compound & space group & system & method & remark & result & experiment \\
\hline
β-NaFeO2-type GaLiS$_2$(100) surface & - & 13.1 Å film & MACE-MPA-0 (machine-learned potential) & - & surface energy γ 0.5 J/m^2 & - \\
Li4Mg & C2/m & (100) surface, 6.8 Å film & DFT (PBEsol) & - & DOS near E$_F$ (about ±0.2 eV) 0.568 states/eV per atom & - \\
4H-SnS$_2$ & - & freestanding sheet, 1 layer & HSE06@PBE & - & ionization potential 7.3 eV & SnS2 (P-3m1): ionisation energy 6.44 eV (single crystal, 300 K, slight surface contamination, possible band bending, XPS) \\
GaInP$_2$ & R3m, no. 160 & Hg replacing In (Hg$_{In}$) (site 1 of 2), 1 in 8 & DFT-LDA & doubtful & net spin magnetic moment per cell 0.000 Bohr magnetons; maximum atom-resolved spin moment 0.000 Bohr magnetons & - \\
Ti2TaW3 & P3m1 & (11-20) surface, 9.0 Å film & DFT-LDA & - & DOS near E$_F$ (about ±0.2 eV) 1.198 states/eV per atom & - \\
beta-MgCl2 & P-3m1 & sheet, 2 layers & DFT-LDA & - & electron affinity (EA) 2.8 eV & - \\
Co3Pt2Ni3 & Pmmm & - & DFT (PBE) & doubtful: it includes the strain energy of another functional's geometry & formation enthalpy -0.1 eV/atom & - \\
SnTiSr$_2$O$_6$(100) surface & P4/mbm, no. 127 & 5.7 Å film & optB88-vdW & doubtful: it includes the strain energy of another functional's geometry & surface energy γ 1.2 J/m^2 & - \\